HgCdTeS (space group R3m, No. 160) was studied in HSE06 with spin-orbit coupling, where its band gap with spin-orbit coupling in HSE06 equals 0.00 eV.

Within HSE06 with spin-orbit coupling, HgInAsSe (space group R3m, No. 160) is found to have a band gap with spin-orbit coupling in HSE06 of 0.08 eV, a spin splitting at the valence edge in HSE06 of 4 meV, a linear coefficient of the valence edge's spin splitting in HSE06 of 0.15 eV Å, a share of Rashba's pattern in the valence edge's spins in HSE06 of 0.00 %, a spin splitting at the conduction edge in HSE06 of 13 meV and a linear coefficient of the conduction edge's spin splitting in HSE06 of 1.98 eV Å.

Zn2GaO2N (space group Cmc21, No. 36) was studied in HSE06 with spin-orbit coupling, where its band gap with spin-orbit coupling in HSE06 equals 2.50 eV, its spin splitting at the valence edge in HSE06 equals 0.000 meV, its linear coefficient of the valence edge's spin splitting in HSE06 equals 0.12 eV Å, its share of Rashba's pattern in the valence edge's spins in HSE06 equals 66 %, its share of the valence edge's spins on one axis in HSE06 equals 97 % and its overall share of the valence edge's spins on one axis in HSE06 equals 96 %.

Within HSE06 with spin-orbit coupling, Be2SnSiAs4 (space group I-4) is found to have a band gap with spin-orbit coupling in HSE06 of 1.20 eV, a split-off energy of the valence edge in HSE06 of 0.350 eV, a spin splitting at the valence edge in HSE06 of 0.000 meV, a linear coefficient of the valence edge's spin splitting in HSE06 of 0.06 eV Å, a share of Rashba's pattern in the valence edge's spins in HSE06 of 0.00 % and a spin splitting at the conduction edge in HSE06 of 0.000 meV.

Within HSE06 with spin-orbit coupling, Bi3SbTe6 (space group P21/m, No. 11) is found to have a band gap with spin-orbit coupling in HSE06 of 0.48 eV, a spin splitting at the valence edge in HSE06 of 0.000 meV, a linear coefficient of the valence edge's spin splitting in HSE06 of 0.00 eV Å, a share of Rashba's pattern in the valence edge's spins in HSE06 of 0.00 %, a spin splitting at the conduction edge in HSE06 of 0.000 meV and a linear coefficient of the conduction edge's spin splitting in HSE06 of 0.00 eV Å.

InGa3As4 (space group P-43m) was studied in HSE06 with spin-orbit coupling, where its band gap with spin-orbit coupling in HSE06 equals 0.88 eV, its split-off energy of the valence edge in HSE06 equals 0.381 eV, its spin splitting at the valence edge in HSE06 equals 0.000 meV, its spin splitting at the conduction edge in HSE06 equals 0.000 meV, its linear coefficient of the conduction edge's spin splitting in HSE06 equals 0.00 eV Å and its share of Rashba's pattern in the conduction edge's spins in HSE06 equals 0.00 %. When In0.25Ga0.75As (alloy, F-43m) is measured, the band gap is 1.18 eV (film, strained on GaAs, optical measurement).